Compound, Symmetry, Theory, Result
Rb2Po2O5, Imm2, HSE06 with spin-orbit coupling, HSE06 single-axis weight of the spin polarisation at the bottom of the conduction band 96 %; HSE06 spin-splitting energy ΔE at the CBM 272 meV; bandgap calculated using HSE06 with SOC 1.02 eV; fraction of the valence-band-edge spin texture along a single axis (HSE06) 59 %; HSE06 spin-splitting energy ΔE at the VBM 555 meV; HSE06 conduction-band-edge Rashba constant 2.48 eV Å
CdHg2Cl4, C2/m, a fit to the RPA's screening (on r2SCAN's bands), range-separation parameter μ 1.26 Å⁻¹